When Ni2MnTeO6 (R3) is calculated with r²SCAN, the calculated E_gap is 1.15 eV.
When LiAgF₄ (C2/c, No. 15) is calculated with G0W0 with spin-orbit coupling, the calculated E_gap is 4.93 eV.
We ran HSEsol on Ca₂PdN₂ (Immm, No. 71) and found that its calculated E_gap is 2.07 eV.
We ran HSE on Cs₂Ti₂O₅ (C2/m, No. 12) and found that its calculated E_gap is 5.18 eV.
When Cs₂TiS₄ (C2/c, No. 15) is calculated with r²SCAN+rVV10, the calculated E_gap is 1.57 eV.
We ran r²SCAN+D4 on ClO2F (P212121) and found that its calculated E_gap is 4.03 eV.
We ran r²SCAN on Cs₂Al₄O₇ (C2, No. 5) and found that its calculated E_gap is 4.21 eV.
We ran HSE on K2P4O11 (C2) and found that its calculated E_gap is 7.13 eV.
We ran r²SCAN+rVV10 on pyrite-type PtP₂ (Pa3̄, No. 205) and found that its calculated E_gap is 1.37 eV.
When LuBrF₂ (Pmmn, No. 59) is calculated with HSE06+D3, the calculated E_gap is 5.61 eV.
When PbTi2SnO6 (Pmm2) is calculated with HSE, the calculated E_gap is 2.46 eV.
We ran r²SCAN+rVV10 on Al(OH)3 (R3c) and found that its calculated E_gap is 6.26 eV.
When Cs3VF6 (I4/m) is calculated with HSE, the calculated E_gap is 3.57 eV.
We ran r²SCAN+U on Li3V2O5 (P1) and found that its calculated E_gap is 0.85 eV.
When KInTe₂ (I4/mcm, No. 140) is calculated with DD-r²SCANH with spin-orbit coupling, the calculated E_gap is 1.91 eV.
When PdS₆Br₂ (P1̄, No. 2) is calculated with HSE, the calculated E_gap is 2.02 eV.
When RbYSe₂ (R3̄m, No. 166) is calculated with HSE, the calculated E_gap is 2.81 eV.
We ran r²SCAN on Ba₆NiHgSn (Immm, No. 71) and found that its calculated E_gap is 0.00 eV.
We ran HSE on tetragonal Cu₂S and found that its calculated E_gap is 1.78 eV. Measurements on Cu2S (phase not stated) find a band gap of 1.2 eV (0 K).
When Cs₂LiInCl₆ (P3̄m1, No. 164) is calculated with HSE, the calculated E_gap is 5.06 eV.
When CsKFe₂O₄ (C222₁, No. 20) is calculated with r²SCAN, the calculated E_gap is 2.78 eV.
We ran HSE on LiFeS2 (Cm) and found that its calculated E_gap is 2.03 eV.
When KCuF₄ (Cmc2₁, No. 36) is calculated with r²SCAN, the calculated E_gap is 1.47 eV.
When rock-salt CsCl is calculated with HSE, the calculated E_gap is 6.17 eV. Experimentally, CsCl (CsCl type, Pm-3m) has a band gap of 8.3 eV (mostly low-temperature values).